DFT results

compound  case  theory  remark  lowest segregation energy, referenced to an interstitial site in bulk Cu (negative values favour segregation) [eV]
O at the Σ3 (111)[1-10] symmetric tilt grain boundary in fcc Cu  one solute atom per 0.66 nm²  RPBE  the same calculation in r2SCAN missed its lab check  -0.08